Simulation summary

When a random alloy of Sr$_{2}$V$_{0.25}$Mn$_{0.75}$O$_{4}$ (I4/mmm) is calculated with r2SCAN+U, the formation energy is -2.81 eV/atom.

When Na diffusing interstitially in zinc-blende BAs (q = +1) is calculated with CCSD(T) embedded in RPA+ (remark: The region's orbitals weren't clearly set apart from the rest in both structures, so the two regions may not be alike; this method missed its lab check), the migration barrier (in all three dimensions) is 2.02 eV.

When O vacancy in CaHfTi2O7 (P-1) (site 2i at 0.07 0.22 0.79) is calculated with r2SCAN with HSE06 band edges (remark: further charges may be stable), the transition level above valence band (+2/+1) is 3.72 eV, the transition level below conduction band (+2/+1) is 0.91 eV, the transition level above valence band (+1/0) is 4.44 eV and the transition level below conduction band (+1/0) is 0.19 eV.

We ran r2SCAN with HSE06 band edges on Sm on Ca's site in Ca4TiN4 (P-1) (site 2i at 0.27 0.52 0.93, in the growth that favours it most) and found that its formation energy with Fermi level at valence band top (charge +1) is -1.73 eV, its formation energy with Fermi level at valence band top (charge 0) is 0.60 eV and its formation energy with Fermi level at valence band top (charge -1) is 3.88 eV.

When Al on In's site in bixbyite In2O3 (Ia-3) is calculated with r2SCAN, the transition level above valence band (+1/0) is -0.19 eV.

When the (001) surface of LaSc3(BO3)4 (C2/c) (ending in 2 O over Sc, from the bulk band edges) is calculated with r2SCAN, the ionization energy is 7.10 eV.

We ran r2SCAN with HSE06 band edges on a H$_{\mathrm{i}}$ center in lithiowodginite (LiTa$_{3}$O$_{8}$) (growth conditions giving the lowest defect formation energy) and found that its formation energy with Fermi level in mid gap is -0.29 eV.

When a F$_{\mathrm{O}}$ center in K1 Na2 O9 P3 (P$\bar{1}$) (Wyck. 2i, x/a = 0.39, y/b = 0.11, z/c = 0.23) is calculated with HSE06, the transition level above valence band (+1/-1) is 4.60 eV and the transition level below conduction band (+1/-1) is 2.56 eV.